Calculated properties

With r²SCAN, we obtain for VReFeSi(331) (F-43m, no. 216) (non-spin-polarized) an E_surf of 3.20 J m⁻².
Calculations on BiCu2SbS4 (Pmc21, no. 26) with r²SCAN+D4 yield a compression modulus of 58 GPa.
Calculations on LiCa5V3O9 (P1) with HSE yield a formation energy per atom of -2.73 eV/atom.
Calculations on MoSn15Ge16Si32 (P-4, no. 81) with r²SCAN yield a total magnetic moment per atom of 0.00 μ_B/atom.
Calculations on the (230) surface of NbO2 (P21/c) with r²SCAN yield an E_surf of 1.18 J m⁻².
With r²SCAN, we obtain for Sr2BiNiO6 (P21/c) a total magnetic moment per atom of 0.10 μ_B/atom.
Calculations on CsOH (Cmc21) with r²SCAN yield a formation energy per atom of -1.41 eV/atom. Measurements on CsOH (Cmcm) find a formation enthalpy of -97.2 kcal/mol (298 K).
With band alignment (HSE06, as a correction to r²SCAN+rVV10), we obtain for T2-MgAl2C2(0001) (against: water) a HER driving force of conduction-band electrons at pH 7 from HSE06 of 2.50 eV, an E(O₂/H₂O) − EV (HSE06, pH 7) of -1.21 eV and a min(HER margin, OER margin) at pH = 7 (HSE06, most stable surface) of -1.21 eV.